First-principles data

Formula	Case	Theory	Remark	Quadrupole coupling C_Q of ¹⁷O [MHz]	Field-gradient asymmetry η
amorphous InGaZnO4 (a-InGaZnO4)	O atom (bonded to 1 In and 2 Ga; 2.86 Å from the defect) at an O vacancy holding one H (charge -1; as H on metal; the missing O was bonded to 1 In and 2 Ga; nearest metals Ga at 1.5 Å, Zn at 1.6 Å, Zn at 2.3 Å, Ga at 2.5 Å and Ga at 3.0 Å)	r2SCAN	such values missed their lab check; a learned potential made the glass; metals trap two of the electrons, and in HSE06 such forms are almost never as stable as charge +1	6.08	0.09